We ran LMBJ on AgCuSc2Se4 (space group Cm) (remark: doubtful) and found that its m_e* is 0.98 m0.
When Ba3Ca (space group P-6m2) is calculated with DFT (LDA), the density of states N(E) averaged over approximately E_F ± 0.2 eV is 1.438 states/eV per atom.